## triclinic Ga22Li2Ge3 (P1), middle pair
PBEsol results
remark: doubtful: the cells may differ in a second way, such as a distortion that only some of them made, so their differences needn't come from the stated change
pair interaction energy E_int (negative values indicate attraction): -0.845 eV

## orthorhombic SnAl6In2Sb7 (Imm2), far pair
HSE06 results
remark: doubtful: it includes the strain energy of another functional's geometry
pair interaction energy E_int (negative values indicate attraction): -0.242 eV

## monoclinic Zn6Cd5MgS9Se3 (Cm), close pair
r2SCANh results
remark: doubtful: it includes the strain energy of another functional's geometry
pair interaction energy E_int (negative values indicate attraction): 0.021 eV

## tetragonal In8Hf5Y (P4/mbm), far pair
PET-OMat-S (machine-learned potential) results
remark: doubtful: the result may have an error that comes from the set-up or the analysis
pair interaction energy E_int (negative values indicate attraction): -0.078 eV

## monoclinic In6ZnP5As2 (C2), middle pair
r2SCAN+SOC results
remark: doubtful: it includes the strain energy of another functional's geometry
pair interaction energy E_int (negative values indicate attraction): 0.075 eV

## orthorhombic Al8Rh7Co (Cmmm), middle pair
HISS results
remark: doubtful: it includes the strain energy of another functional's geometry
pair interaction energy E_int (negative values indicate attraction): -0.021 eV

## triclinic Nb3Fe3SO11 (P1), middle pair
r2SCAN results
remark: not the ground state; doubtful: it includes the strain energy of another functional's geometry
pair interaction energy E_int (negative values indicate attraction): 0.096 eV

## Pd2Au16In9 (Cm), middle pair
PBEsol results
remark: doubtful: the cells may differ in a second way, such as a distortion that only some of them made, so their differences needn't come from the stated change
pair interaction energy E_int (negative values indicate attraction): -0.049 eV

## monoclinic Ga2Li10SeS7 (Pm), far pair
PET-MAD-S 1.6+D3(BJ) (machine-learned potential) results
pair interaction energy E_int (negative values indicate attraction): -0.011 eV

## triclinic Sn2Zn2Ag4S2Te5I (P1), far pair
r2SCAN+D3(BJ) results
remark: doubtful
pair interaction energy E_int (negative values indicate attraction): -0.193 eV

## triclinic Ag4Na2SrK5As4 (P1), far pair
MACE-MPA-0+D3(BJ) (machine-learned potential) results
pair interaction energy E_int (negative values indicate attraction): 0.074 eV

## orthorhombic Mg8PSe7 (Imma), middle pair
PBEsol+SOC results
remark: doubtful: it includes the strain energy of another functional's geometry
pair interaction energy E_int (negative values indicate attraction): -0.041 eV

## triclinic Y3LaCa4Te7S (P1), close pair
rev-vdW-DF2 results
remark: doubtful: it includes the strain energy of another functional's geometry
pair interaction energy E_int (negative values indicate attraction): -0.126 eV

## orthorhombic CdAl7Cu4Co2Ru2 (Imm2), middle pair
MACE-MPA-0 (machine-learned potential) results
pair interaction energy E_int (negative values indicate attraction): -0.890 eV

## Ta7Nb7V7C12P2 (R3), far pair
PET-OMat-S (machine-learned potential) results
pair interaction energy E_int (negative values indicate attraction): -0.428 eV

## triclinic Au2Al10Mn (P1), close pair
LDA results
remark: doubtful: it includes the strain energy of another functional's geometry
pair interaction energy E_int (negative values indicate attraction): 0.357 eV

## orthorhombic Ag4Pt7IrZr4 (Immm), middle pair
PBEsol results
remark: doubtful
pair interaction energy E_int (negative values indicate attraction): 0.003 eV

## monoclinic Al4PbV7C4 (Cm), far pair
rev-vdW-DF2 results
remark: doubtful: it includes the strain energy of another functional's geometry
pair interaction energy E_int (negative values indicate attraction): -1.079 eV

## triclinic BiHg5Te6 (P1), far pair
SCAN+rVV10 results
remark: doubtful: it includes the strain energy of another functional's geometry
pair interaction energy E_int (negative values indicate attraction): -0.816 eV

## triclinic Cd15Mg6Sb2Te19 (P1), far pair
LDA results
remark: doubtful: it includes the strain energy of another functional's geometry
pair interaction energy E_int (negative values indicate attraction): 0.498 eV

## Nb12Al13Co (Cm), close pair
PBEsol results
remark: doubtful
pair interaction energy E_int (negative values indicate attraction): 0.897 eV

## orthorhombic ScY7Si8 (Pmm2), middle pair
HSE12s results
remark: doubtful: it includes the strain energy of another functional's geometry
pair interaction energy E_int (negative values indicate attraction): -0.044 eV

## triclinic Zn2Cu9Au3Ba6As10 (P1), middle pair
SG4 results
remark: doubtful: it includes the strain energy of another functional's geometry
pair interaction energy E_int (negative values indicate attraction): 0.353 eV

## monoclinic Hf15B3C2N10 (C2/m), close pair
PET-OMat-S (machine-learned potential) results
pair interaction energy E_int (negative values indicate attraction): 0.075 eV

## tetragonal Ir7CdV8 (I4mm), middle pair
r2SCAN results
remark: doubtful
pair interaction energy E_int (negative values indicate attraction): 0.515 eV

## Mg6W3O14N (Cm), middle pair
r2SCAN+D3(BJ) results
remark: doubtful: it includes the strain energy of another functional's geometry
pair interaction energy E_int (negative values indicate attraction): -0.753 eV

## orthorhombic Al7Mn8As (Cmmm), middle pair
HISS results
remark: doubtful: it includes the strain energy of another functional's geometry
pair interaction energy E_int (negative values indicate attraction): 0.031 eV

## Ta2Mo2Si2BC5 (P3m1), far pair
MS1 results
remark: doubtful: it includes the strain energy of another functional's geometry
pair interaction energy E_int (negative values indicate attraction): 0.394 eV

## W3AgRh8 (P-1), middle pair
HSE06 results
remark: doubtful: it includes the strain energy of another functional's geometry
pair interaction energy E_int (negative values indicate attraction): -0.120 eV

## tetragonal In7YP8 (P4/mmm), far pair
PET-MAD-S 1.6 (machine-learned potential) results
pair interaction energy E_int (negative values indicate attraction): -0.258 eV

## monoclinic Al5Ga2GeSb8 (C2), far pair
r2SCAN+D3(BJ)-ATM results
remark: doubtful
pair interaction energy E_int (negative values indicate attraction): -0.059 eV

## orthorhombic Bi2Rh7NiMg10 (Imm2), middle pair
r2SCAN-L results
remark: doubtful: it includes the strain energy of another functional's geometry
pair interaction energy E_int (negative values indicate attraction): -0.015 eV